First-principles data

Q: What does GFN1-xTB (tight binding) give for ZrTi6C2N5 (Cm) (uniaxially strained by -1% along [010])?
A: The volume is 9.5 Å³ per atom.